{"compound": "trigonal RbLiCdO₂", "space_group": "P3m1", "method": "DFT-PBEsol", "conduction-band effective mass [mₑ]": 0.27}
{"compound": "monoclinic MgGa₄O₇", "space_group": "C2/c", "method": "WC", "conduction-band effective mass [mₑ]": 0.30}
{"compound": "trigonal MgLaAgP₂", "space_group": "P3m1", "method": "DFT-r2SCAN", "conduction-band effective mass [mₑ]": 0.55}
{"compound": "tetragonal Rb₂MnI₄", "space_group": "I4/mmm", "method": "HISS", "conduction-band effective mass [mₑ]": 0.62}
{"compound": "orthorhombic Ag₂CdSnS₂Se₂", "space_group": "Fmm2", "method": "HLE17", "conduction-band effective mass [mₑ]": 0.16}
{"compound": "orthorhombic PbHg₄Te₅", "space_group": "Imm2", "method": "r²SCAN+rVV10", "remark": "doubtful", "conduction-band effective mass [mₑ]": 0.50}
{"compound": "trigonal Cd₂Pb₂STe₃", "space_group": "P3m1", "method": "AM05", "conduction-band effective mass [mₑ]": 0.22}
{"compound": "Ba6MoWO12", "space_group": "R-3", "method": "mBEEF", "conduction-band effective mass [mₑ]": 1.83}
{"compound": "orthorhombic Rb₃AgI₂", "space_group": "Immm", "method": "DFT-r2SCAN", "remark": "doubtful", "conduction-band effective mass [mₑ]": 1.03}
{"compound": "orthorhombic LuNbO₄", "space_group": "Cmc2₁", "method": "DFT-r2SCAN", "conduction-band effective mass [mₑ]": 1.50}
{"compound": "monoclinic AlGa₃GeO₈", "space_group": "Cm", "method": "DFT-r2SCAN", "conduction-band effective mass [mₑ]": 0.32}
{"compound": "trigonal NaLiGeF₆", "space_group": "P312", "method": "DFT-r2SCAN", "conduction-band effective mass [mₑ]": 0.70}
{"compound": "rhombohedral CaY₂GeO₆", "space_group": "R3̄", "method": "DFT-PBEsol", "conduction-band effective mass [mₑ]": 0.48}
{"compound": "KAlSiO4", "space_group": "I-4", "method": "vdW-DF-cx", "conduction-band effective mass [mₑ]": 0.51}
{"compound": "rhombohedral CdAlSbSe", "space_group": "R3m", "method": "MGGAC", "conduction-band effective mass [mₑ]": 0.19}
{"compound": "cubic RbCsS", "space_group": "F4̄3m", "method": "DFT-PBEsol", "conduction-band effective mass [mₑ]": 0.34}